| Compound | System | Functional | Remark | Number of gauche defects in the chains [per cell] | avg. no. of bonds to substrate [per molecule] | Average adsorbate–substrate bond length d(O–Ti) [Å] |
|---|---|---|---|---|---|---|
| clean rutile TiO₂ (110) surface | ordered monolayer of the carboxylic acid C13H26O2 (R-COOH → RCOO* + H*, R = dodecyl, H* on a surface anion), 3.49 molecules per nm², 2 per cell | rev-vdW-DF2 | sensitive to the slab's thickness | 0 | 1.5 | 2.06 |